Calculated properties

C10H12AgN3O6 (P-1) by r²SCAN+rVV10 -> number of electrons in occupied 4d states per Ag atom 9.8, band center ε_4d − E$_{VBM}$ of occupied Ag states -2.28 eV, number of electrons in occupied 2p states per C atom 2.8, band center ε_2p − E$_{VBM}$ of occupied C states -5.62 eV, number of electrons in occupied 2p states per O atom 4.7, band center ε_2p − E$_{VBM}$ of occupied O states -4.63 eV
Sr3Ag4Sn4 (Immm) by r²SCAN -> number of electrons in occupied 4d states per Ag atom 9.8, E$_{F}$-referenced center of mass of the occupied Ag 4d partial DOS -5.00 eV, number of electrons in occupied 5s states per Sn atom 1.6, E$_{F}$-referenced center of mass of the occupied Sn 5s partial DOS -7.13 eV, number of electrons in occupied 5p states per Sn atom 3.4, E$_{F}$-referenced center of mass of the occupied Sn 5p partial DOS -2.18 eV
SrCaCuAl (R3m) by r²SCAN+rVV10 -> number of electrons in occupied 3d states per Cu atom 9.8, E$_{F}$-referenced center of mass of the occupied Cu 3d partial DOS -3.18 eV, number of electrons in occupied 3p states per Al atom 3.2, E$_{F}$-referenced center of mass of the occupied Al 3p partial DOS -1.74 eV
HfTi$_{5}$N$_{5}$ (C2/m) by r²SCAN -> number of electrons in occupied 5d states per Hf atom 2.3, E$_{F}$-referenced center of mass of the occupied Hf 5d partial DOS -5.15 eV, number of electrons in occupied 3d states per Ti atom 2.6, E$_{F}$-referenced center of mass of the occupied Ti 3d partial DOS -3.07 eV, number of electrons in occupied 2p states per N atom 4.2, E$_{F}$-referenced center of mass of the occupied N 2p partial DOS -5.53 eV
KBeScTe$_{3}$ (Cmcm) by r²SCAN+rVV10 -> number of electrons in occupied 5p states per Te atom 4.6, band center ε_5p − E$_{VBM}$ of occupied Te states -2.38 eV
TaFe$_{2}$B$_{2}$ (I4/mmm) by r²SCAN -> number of electrons in occupied 5d states per Ta atom 3.9, E$_{F}$-referenced center of mass of the occupied Ta 5d partial DOS -3.82 eV, number of electrons in occupied 3d states per Fe atom 6.7, E$_{F}$-referenced center of mass of the occupied Fe 3d partial DOS -3.29 eV, number of electrons in occupied 2p states per B atom 2.8, E$_{F}$-referenced center of mass of the occupied B 2p partial DOS -4.79 eV
CaIr$_{3}$Ge$_{2}$ (P6/mmm) by r²SCAN -> number of electrons in occupied 5d states per Ir atom 8.2, E$_{F}$-referenced center of mass of the occupied Ir 5d partial DOS -2.84 eV, number of electrons in occupied 4s states per Ge atom 1.4, E$_{F}$-referenced center of mass of the occupied Ge 4s partial DOS -9.94 eV, number of electrons in occupied 4p states per Ge atom 2.9, E$_{F}$-referenced center of mass of the occupied Ge 4p partial DOS -4.56 eV
SrPd6Bi4 (P-6m2) by r²SCAN -> number of electrons in occupied 4d states per Pd atom 9.4, E$_{F}$-referenced center of mass of the occupied Pd 4d partial DOS -2.91 eV, number of electrons in occupied 6s states per Bi atom 1.7, E$_{F}$-referenced center of mass of the occupied Bi 6s partial DOS -11.44 eV, number of electrons in occupied 6p states per Bi atom 3.4, E$_{F}$-referenced center of mass of the occupied Bi 6p partial DOS -3.48 eV
Li$_{2}$TeO$_{3}$ (lithium tellurite) (C2/c) by r²SCAN+rVV10 -> number of electrons in occupied 5s states per Te atom 1.2, band center ε_5s − E$_{VBM}$ of occupied Te states -7.81 eV, number of electrons in occupied 5p states per Te atom 2.0, band center ε_5p − E$_{VBM}$ of occupied Te states -3.79 eV, number of electrons in occupied 2p states per O atom 5.1, band center ε_2p − E$_{VBM}$ of occupied O states -2.07 eV
Zr$_{5}$SnSi$_{2}$ (I4/mcm) by r²SCAN -> number of electrons in occupied 4d states per Zr atom 3.1, E$_{F}$-referenced center of mass of the occupied Zr 4d partial DOS -1.54 eV, number of electrons in occupied 5s states per Sn atom 1.3, E$_{F}$-referenced center of mass of the occupied Sn 5s partial DOS -7.84 eV, number of electrons in occupied 5p states per Sn atom 3.1, E$_{F}$-referenced center of mass of the occupied Sn 5p partial DOS -2.44 eV
Ca$_{2}$IrB (R3m) by r²SCAN+rVV10 -> number of electrons in occupied 5d states per Ir atom 8.1, E$_{F}$-referenced center of mass of the occupied Ir 5d partial DOS -3.53 eV, number of electrons in occupied 2p states per B atom 2.7, E$_{F}$-referenced center of mass of the occupied B 2p partial DOS -4.09 eV
Ca$_{2}$LaAl$_{6}$ (P6/mmm) by r²SCAN -> number of electrons in occupied 5d states per La atom 2.5, E$_{F}$-referenced center of mass of the occupied La 5d partial DOS -1.95 eV, number of electrons in occupied 4f states per La atom 0.1, E$_{F}$-referenced center of mass of the occupied La 4f partial DOS -1.54 eV, number of electrons in occupied 3p states per Al atom 2.4, E$_{F}$-referenced center of mass of the occupied Al 3p partial DOS -2.37 eV